{"formula": "clean C54-TiSi2(001)", "case": "reaction Ru(C6H6)(chd) → Ru(C6H6)* + chd* (Ru(C6H6)(chd) = (benzene)(1,3-cyclohexadiene)ruthenium), supercell area of 1.57 nm²", "xc": "r2SCAN+rVV10", "remark": "this method missed its lab check on barriers; from a constrained structure, not a true saddle; the adsorbed molecule has a nearly broken bond; the slab has a lower form", "Ea from the adsorbed state [eV]": 0.96}
{"formula": "amorphous TiO2 surface with an OH density of 4.1 nm⁻² and chemisorbed O-Mo(PhEt)(PhEt·H)* formed when Mo(PhEt)2 reacts at O-H* with H transferred to one ethylbenzene ligand", "case": "reaction Mo(PhEt)(PhEt·H)* + H2 → MoH(PhEt)* + PhEt·H2, supercell area of 1.46 nm²", "xc": "HSE06-D3(BJ)//r2SCAN+rVV10", "remark": "not checked against measurements; a lower path may exist; one patch of a glass that a learned potential made; other bonds change too; the precursor's own reaction is doubtful", "Ea from the adsorbed state [eV]": 0.85, "ETS relative to the separated reactants [eV]": 0.73}
{"formula": "dried a-SiO2 substrate with strained Si exposed at the surface and free OH at 1.4 groups/nm²", "case": "reaction Ru(EtCp)2 → RuC14H17* + H* (Ru(EtCp)2 = bis(ethylcyclopentadienyl)ruthenium) at a full inhibitor layer of aniline (bound by aniline → C6H6N* + H*; 1.4 per nm²), less one molecule per cell,, supercell area of 1.45 nm²", "xc": "ωB97M-V//r2SCAN+rVV10", "remark": "not checked against measurements; an unconfirmed saddle; crowded by its periodic images; one patch of a glass that a learned potential made; the slab has a lower form", "Ea from the adsorbed state [eV]": 0.91}
{"formula": "clean (0001) surface of cobalt", "case": "reaction C2H5O* → C2H4O + H* at a full inhibitor layer of ethanol (bound by EtOH → C2H5O* + ½ H2; 5.4 per nm²), supercell area of 1.47 nm²", "xc": "optB88-vdW//r2SCAN+rVV10", "remark": "r2SCAN+rVV10 missed its lab check on layers' densities and losses", "activation energy [eV]": 1.08, "reaction energy to the adsorbed products [eV]": 0.77, "overall reaction energy to the desorbed, non-interacting products [eV]": 1.22, "energy of desorption of the volatile product [eV]": 0.45}
{"formula": "(0001)-oriented 4H-SiC whose topmost Si atoms each carry one chemisorbed H", "case": "reaction Si-H* + HfCp(NMe2)3 → Si-Hf(C5H5)(NMe2)2* + HNMe2 (HfCp(NMe2)3 = (cyclopentadienyl)tris(dimethylamido)hafnium), supercell area of 0.98 nm²", "xc": "HSE06-D3(BJ)//r2SCAN+rVV10", "remark": "r2SCAN+rVV10 missed its lab check on barriers; from a constrained structure, not a true saddle; on the hexagonally stacked one of this polytype's two terraces", "Ea from the adsorbed state [eV]": 1.67, "ETS relative to the separated reactants [eV]": 0.87}
{"formula": "hydroxylated monoclinic HfO2(-111), with 2.3 terminal OH and 2.3 bridging OH per nm²", "case": "reaction Ru(tmm)(CO)3 → RuC7H6O3* (in which the surface's O-H bond parts; Ru(tmm)(CO)3 = tricarbonyl(trimethylenemethane)ruthenium), 1.31 nm² cell", "xc": "ωB97M-V//r2SCAN+rVV10", "remark": "r2SCAN+rVV10 missed its lab check on barriers", "Ea from the adsorbed state [eV]": 0.85, "ETS relative to the separated reactants [eV]": -0.09}
{"formula": "Si0.5Ge0.5(100), with OH on each dimer's Si and H on its Ge, on alternate sides of the row", "case": "reaction Ge-H* + MoCl5 → Ge-MoCl4* + HCl at a full inhibitor layer of (dimethylamino)trimethylsilane (bound by SiMe3(NMe2) + H* → SiC3H9* + C2H7N; 3.3 per nm²), 1.22 nm² cell", "xc": "HSE06-D3(BJ)//r2SCAN+rVV10", "remark": "not checked against measurements; an electron may have moved between the precursor and the surface; from a constrained structure, not a true saddle; its electronic state is in doubt; one random arrangement of the alloy", "Ea from the adsorbed state [eV]": 3.72}
{"formula": "clean (10-10) surface of ruthenium", "case": "reaction Ru(EtCp)2 → C14H17Ru* + H* (by C-H scission; Ru(EtCp)2 = bis(ethylcyclopentadienyl)ruthenium), supercell area of 0.92 nm²", "xc": "optB88-vdW//r2SCAN+rVV10", "remark": "r2SCAN+rVV10 missed its lab check on barriers; crowded by its periodic images; its electronic state is in doubt; r2SCAN+rVV10's magnetism here may be an artefact; the adsorbed molecule has a nearly broken bond", "Ea from the adsorbed state [eV]": 0.28}